Calculated properties

Calculations on a neutral Au-on-Cu antisite in AuCuSn3 in P-1 (30-atom cell, from the pure elements) with r2SCAN meta-GGA (remark: doubtful: it includes the strain energy of another functional's geometry) yield a formation enthalpy of -0.30 eV.
Calculations on In substituting for Ni in rutile NiF2 in P42/mnm (1 in 8) with N12 (remark: doubtful: the moment doesn't fit the electron count, so bands are partly filled on this k-mesh) yield a total spin magnetic moment of the cell of 1.513 μ_B and a highest spin moment of any atom of 1.538 μ_B.
With r2SCAN meta-GGA, we obtain for the (100) surface of FePd2Ni5 in I4/mmm (3.6 Å film) a surface formation energy of 2.19 J/m^2.
Calculations on the (010) ordered Hf$_{1.5}$Zr$_{0.5}$CN surface in C2/m (4.9 Å thin film) with r2SCAN meta-GGA yield a density of states within about 0.2 eV of the Fermi energy of 0.338 states/eV per atom.
With WC, we obtain for the (110) B2 RuV surface (8.4 Å thin film) (remark: doubtful: it includes the strain energy of another functional's geometry) a surface formation energy of 2.57 J/m^2.
With r2SCAN meta-GGA, we obtain for neutral Y on the La site (Y$_{La}$) (site 1 of 2) in LuYLa$_{2}$O$_{6}$ in R3 (30-atom host supercell, chemical potentials taken from the elemental phases) a formation enthalpy of -0.41 eV.
Calculations on the (001) surface of HfPd8Al2 in Immm (18.2 Å film) with HSE06 hybrid DFT yield a density of states within about 0.2 eV of the Fermi energy of 0.238 states/eV per atom.
With r2SCAN meta-GGA, we obtain for In$_{4}$Bi$_{3}$LaO$_{12}$ in Pm a mean La–neighbor distance (8 nearest neighbors) of 2.586 Å and a mean Bi–neighbor distance (8 nearest neighbors) of 2.615 Å.